DFT results

## Fe$_{8}$Zn$_{5}$B$_{4}$ (Cmmm)
PBE results
a: 8.359 Å
cell length b: 15.40 Å
lattice parameter c: 2.756 Å

## zirconium(IV) oxide (Pbcn), sheared by +4.5% between the [100] and [001] axes
PBEsol results
hole eff. mass (directional harmonic avg.): 2.801 m_e
total energy per atom referenced to zero strain: 8.756 meV atom⁻¹
stress in shear: 4.914 GPa

## Co$_{2}$OS (P-6m2), under an applied pressure of 5 GPa
PBEsol results
lowest ω$_{opt}$(Γ) (< 0 if imaginary): 162.6 cm⁻¹

## Sn$_{2}$Mo$_{2}$SSe$_{7}$ (P3m1)
rev-vdW-DF2 results
a: 3.471 Å
lattice parameter c: 26.01 Å
ρ: 6.207 g/cc
nearest-neighbor distance averaged over all atoms: 2.643 Å
minimum distance from Mo to its nearest neighbors: 2.477 Å
maximum first-shell bond length around molybdenum: 2.590 Å

## argutite (germanium(IV) oxide)
PBEsol results
enthalpy of formation: -1.76 eV/atom
experimental value: formation enthalpy -580.2 kJ/mol (crII, 298.15 K)

## Bi$_{3}$Sb (R3m), biaxially strained by +1.5% in the (0001) plane
PBEsol+D3(BJ) results
lowest ω$_{opt}$(Γ) (< 0 if imaginary): 56.10 cm⁻¹

## Al4PAs2Sb (Pmm2), +1% uniaxial strain along [001]
MACE-MPA-0 (machine-learned potential) results
atomic volume: 24.0 A^3/atom

## ordered W$_{0.5}$Mo$_{0.5}$C (Pmm2), -0.8% uniaxial deformation along [010]
PBEsol results
calculated bandgap energy: 0.00 eV
experimental value: unstrained W0.5Mo0.5C (hexagonal, P-6m2): band gap 0 eV (a metal, no gap)

## KCaZrTaO$_{6}$ (F-43m), under an applied pressure of 4 GPa
HSE06@PBE results
calculated lowest direct band-gap energy E$_{dir}$: 4.656 eV

## rutile (titanium(IV) oxide), sheared by +4.5% between the [100] and [001] axes
HSE06 results
calculated lowest direct band-gap energy E$_{dir}$: 3.381 eV
experimental value: unstrained TiO2 (rutile, P42/mnm): smallest direct gap 3.2 eV

## CoTiF6 (Fm-3m), -4.5% biaxial strain in the (001) plane
r²SCAN results
remark: not the ground state; doubtful: the cells may be in different spin or electronic states, so their differences needn't come from the stated change
total energy per atom referenced to zero strain: 9.906 meV atom⁻¹

## ZrZn2Ge (P4/mmm)
PBE results
near-Fermi-level density of states (DOS, window half-width ≈ 0.2 eV): 0.347 states/eV per atom
mean carrier speed at the Fermi energy: 6.877 10⁵ m/s

## Hf$_{3}$Ti$_{3}$NiAl$_{2}$ (Amm2)
PBEsol results
ρ: 8.345 g/cc
nearest-neighbor distance averaged over all atoms: 2.657 Å
a: 3.169 Å
cell length b: 13.13 Å
lattice parameter c: 7.570 Å
Ni-site bond length averaged over the 11 nearest neighbours: 2.770 Å

## ordered W$_{0.5}$Mo$_{0.5}$Te$_{2}$, atomically thin sheet
PBE0@PBE results
calculated bandgap energy: 2.21 eV

## SnZrGe$_{2}$O$_{8}$ (Pmm2)
PBE+D3(BJ) results
atomic volume: 11.0 A^3/atom

## Ca$_{2}$LaNbO$_{6}$ (Fm-3m)
PBEsol results
atomic volume: 15.4 A^3/atom

## HfTaNbC3 (P3m1)
PBE results
atomic volume: 11.7 A^3/atom

## AlB2-type holmium diboride
MACE-MPA-0 (machine-learned potential) results
bulk elastic modulus: 174 GPa

## SiGe (P3m1)
PET-OMat-S (machine-learned potential) results
G$_{Hill}$: 52.24 GPa
Young's modulus (Voigt–Reuss–Hill average): 126.1 GPa
C11: 148.8 GPa
C12: 37.32 GPa
C13: 28.70 GPa
C33: 157.5 GPa

## Sc$_{2}$InAlO$_{6}$ (R3), under an applied pressure of 2 GPa
r²SCAN results
remark: without LO-TO splitting
top zone-centre optical mode: 671 cm⁻¹

## elemental silicon (C2/m)
LDA results
G$_{Hill}$: 56.39 GPa
Young's modulus (Voigt–Reuss–Hill average): 139.4 GPa
VRH Poisson's ratio: 0.236
Vickers hardness H$_{V}$ from an empirical formula: 8.515 GPa
speed of sound (longitudinal, polycrystalline): 8.434 km s⁻¹
experimental value: Si (Fd-3m): Young's modulus 170 GPa (single crystal, LSI chip), microindentation hardness 11.27 GPa, longitudinal speed of sound 8430 m/s; Si (diamond, Fd-3m): Poisson's ratio 0.27 (single crystal, 300 K); Si (phase not stated): shear modulus 66.5 GPa (isotropic average)

## ScSn3Si4 (Pm-3m), +1.5% biaxial strain in the (001) plane
PBEsol results
near-Fermi-level density of states (DOS, window half-width ≈ 0.2 eV): 0.593 states/eV per atom
total energy per atom referenced to zero strain: 4.869 meV atom⁻¹
average in-plane stress (tensile positive): 2.318 GPa

## LaYAl$_{2}$O$_{6}$ (P-3m1)
PBE results
lowest ω$_{opt}$(Γ) (< 0 if imaginary): 99.14 cm⁻¹

## CdHgZnS$_{3}$ (P3m1), sheared by +6.75% between the [1-100] and [11-20] axes
PBEsol results
total energy per atom referenced to zero strain: 7.413 meV atom⁻¹
stress in shear: 1.527 GPa

## K3NaAg8 (P3m1)
PET-OMat-S (machine-learned potential) results
lowest ω$_{opt}$(Γ) (< 0 if imaginary): 39.11 cm⁻¹

## KCdCO3F (P-6m2)
r²SCAN+rVV10 results
remark: doubtful
hole eff. mass (directional harmonic avg.): 5.768 m_e

## VWCN (Pmm2)
MACE-MPA-0 (machine-learned potential) results
remark: without LO-TO splitting
top zone-centre optical mode: 489 cm⁻¹

## CdZnSSe (P3m1)
PBE+D3(BJ) results
hole eff. mass (directional harmonic avg.): 0.266 m_e

## zinc-blende aluminium antimonide
PBE results
ρ: 4.102 g/cc
nearest-neighbor distance averaged over all atoms: 2.694 Å
a: 6.222 Å
Al-site bond length averaged over the 4 nearest neighbours: 2.694 Å
experimental value: density 4.26 g/cm³ (cubic, 298 K), a = 6.13 Å (zincblende, 293 K)

## NaSnS$_{2}$ (R-3m)
PBEsol results
atomic volume: 21.7 A^3/atom

## Nb$_{2}$TiVO$_{8}$ (Pmmm)
AM05 results
near-Fermi-level density of states (DOS, window half-width ≈ 0.4 eV): 0.511 states/eV per atom
degree of spin polarisation around E$_{F}$: 43.50 %
highest spin moment of any atom: 1.089 μ_B

## Pb2HfNbO6 (P4/mmm, no. 123), +0.75% isotropic strain within the (100) plane
PBE results
remark: doubtful
near-Fermi-level density of states (DOS, window half-width ≈ 0.2 eV): 0.359 states/eV per atom